Computed values

lead tin chloride (PbSn3Cl8) (Pm-3m, cubic) | r2SCAN+rVV10 shifted to the HSE06 gap | refractive index at long wavelengths: 2.18 | electronic permittivity: 4.73 | refractive index at 589 nm: 2.26 | Abbe number: 18 | onset of direct absorption at 1 per μm: 4.33 eV | theoretical onset above band gap: 0.81 eV
La-Ni-Pd compound La4Ni3Pd (Pmm2, orthorhombic) | DFT (r2SCAN) | shear modulus: 13.8 GPa | Young's modulus: 38.5 GPa | Poisson ratio: 0.39 | density: 7.42 g/cm³ | hydrostatic bulk modulus: 60.2 GPa | universal anisotropy index: 2.0
barium aluminum oxide (BaAl4O7) (Pnma, orthorhombic) | r2SCAN shifted to the HSE06 gap | onset of direct absorption at 1 per μm: 6.65 eV | theoretical onset above band gap: 1.11 eV | onset of direct absorption at 10 per μm: 7.48 eV | direct absorption at 589 nm: 0.00 per μm | efficiency of an ideal solar cell 0.5 μm thick by direct absorption: 0.0 %
calcium zinc silicide (CaZn6Si2) (P4/mmm, tetragonal) | DFT (r2SCAN) | wavelength (dip in reflectance): 510 nm | reflectance (dip in reflectance): 59 %
La-Co-Ir compound LaCoIr (C2/m, monoclinic) | DFT (r2SCAN) | electrons per atom (filled shells, La 5d): 2.4 | band centre from the Fermi level (filled shells, La 5d): -2.87 eV | electrons per atom (filled shells, La 4f): 0.3 | band centre from the Fermi level (filled shells, La 4f): -2.00 eV | electrons per atom (filled shells, Co 3d): 7.7 | band centre from the Fermi level (filled shells, Co 3d): -2.26 eV
cesium potassium vanadium fluoride (Cs2KV3F12) (P-1, triclinic) | r2SCAN+U | elastic constant (C24): -3.5 GPa | elastic constant (C25): -2.6 GPa | elastic constant (C26): 11.3 GPa | elastic constant (C34): -9.2 GPa | elastic constant (C35): 12.2 GPa | elastic constant (C36): 0.3 GPa
As4Ge2Sr3 (P21/c, monoclinic) | hybrid DFT (HSE06) | theoretical band gap: 1.36 eV
DyCo2Si2 (I4/mmm) | DFT (r2SCAN) | wavelength (dip in reflectance): 490 nm | reflectance (dip in reflectance): 38 %
Mg-Zn compound Mg7Zn5 (C2/m, monoclinic) | DFT (r2SCAN) | permittivity at 633 nm (ε1): -39 | permittivity at 633 nm (ε2): 28
lithium cerium copper fluoride (Li4CeCu3F12) (Im-3, cubic) | r2SCAN+U | permittivity at 633 nm (ε1): 2.6 | permittivity at 633 nm (ε2): 0.11
ruthenium bismuth chloride (RuBi4Cl2) (I4/m, tetragonal) | r2SCAN with spin–orbit coupling | r2SCAN gap with the coupling: 0.75 eV
Pb5SeS4 (C2/m) | r2SCAN+rVV10 shifted to the HSE06 gap | refractive index at 589 nm (at 17° from c): 4.67 | refractive index at 589 nm (along b): 4.67 | refractive index at 589 nm (at 12° from a): 4.68
GeI6RbV (P312, trigonal) | r2SCAN+U+rVV10 shifted to the HSE06 gap | refractive index at 589 nm (across c): 2.36 | refractive index at 589 nm (along c): 2.31
NiGa2Se4 (P1) | hybrid DFT (HSE06) | theoretical band gap: 1.89 eV
Hf3Co2Rh (P4/mmm) | DFT (r2SCAN) | states at Fermi level with spin-orbit coupling: 0.54 per eV per atom | cohesive energy with spin-orbit coupling: 6.01 eV/atom
C11H12O2 (P-1, triclinic) | r2SCAN with spin–orbit coupling | valence spin splitting: 0.00 meV | valence spin splitting coefficient α: 0.00 eV Å | conduction spin splitting: 0.00 meV | conduction spin splitting coefficient α: 0.00 eV Å